According to r2SCAN+SOC, the (100) IrAu2Zn5 surface (I4/mmm, no. 139) (10.0 Å film) (remark: doubtful: the cells may differ in a second way, such as a distortion that only some of them made, so their differences needn't come from the stated change) has a WF of 4.62 eV.